Formula; Symmetry; Theory; Incompressibility [GPa]
WPt₆Ga; No. 123; PET-OMat-S (machine-learned potential); 225
La₆InGe₂; No. 189; PBEsol; 52